Calculated properties

cubic Zr3Zn [Pm-3m, no. 221] by DFT-LDA (remark: doubtful) => average band velocity magnitude at EF 3.141 10⁵ m/s
tetragonal Nb2MoZn [P4/mmm, no. 123] by AM05 (remark: doubtful) => average band velocity magnitude at EF 4.015 10⁵ m/s
hexagonal SrZnAg [P-6m2, no. 187], on the lattice of SrAuAg by hybrid DFT (HSE06) (remark: doubtful) => average band velocity magnitude at EF 6.402 10⁵ m/s
tetragonal NbMo3 [P4/mmm, no. 123] by TM (remark: doubtful) => average band velocity magnitude at EF 6.690 10⁵ m/s
tetragonal Ni2AuCd [P4/mmm, no. 123] by DFT (PBEsol) => average band velocity magnitude at EF 2.863 10⁵ m/s, Hill-averaged shear modulus GH 44.87 GPa, Hill Young's modulus EH 123.5 GPa, c11 238.6 GPa, c12 106.6 GPa, c13 160.5 GPa
tetragonal MgAu2Sn [P4/mmm, no. 123] by DFT (r2SCAN) (remark: doubtful) => average band velocity magnitude at EF 12.28 10⁵ m/s
orthorhombic ordered In0.5Ga0.5As [Pmm2, no. 25] by hybrid DFT (HSE06) (remark: doubtful) => average band velocity magnitude at EF 12.84 10⁵ m/s
orthorhombic Hf2TaN [Cmmm, no. 65] by optB86b-vdW (remark: doubtful) => average band velocity magnitude at EF 4.068 10⁵ m/s
tetragonal Pd2AgZn [P4/mmm, no. 123], on the lattice of Au2AgZn by DFT (PBEsol) (remark: doubtful) => average band velocity magnitude at EF 9.329 10⁵ m/s
Y2PdAg [P4/mmm], +2% biaxial strain in the (110) plane by DFT (PBEsol) (remark: doubtful) => average band velocity magnitude at EF 4.664 10⁵ m/s, elastic strain energy 6.387 meV atom⁻¹
Ir2ZnGa [P4/mmm] by hybrid DFT (HSE06) (remark: doubtful) => average band velocity magnitude at EF 11.64 10⁵ m/s
hexagonal TiBiSe2 [P-6m2, no. 187] by rSCAN => average band velocity magnitude at EF 6.675 10⁵ m/s, spin polarisation near the Fermi level 23.51 %, maximum spin magnetic moment on a single atom 0.698 μ_B
cubic Ca2PdRh [Fm-3m, no. 225] by DFT (r2SCAN) (remark: doubtful) => average band velocity magnitude at EF 7.525 10⁵ m/s
rhombohedral CuSn2 [R-3m, no. 166], on the lattice of AuSn2 by r²SCAN+rVV10 (remark: doubtful) => average band velocity magnitude at EF 9.297 10⁵ m/s
tetragonal WRuNi2 [I4/mmm, no. 139] by DFT-LDA (remark: doubtful) => average band velocity magnitude at EF 2.600 10⁵ m/s
L12 Pt3Ag by optB86b-vdW (remark: doubtful) => average band velocity magnitude at EF 3.905 10⁵ m/s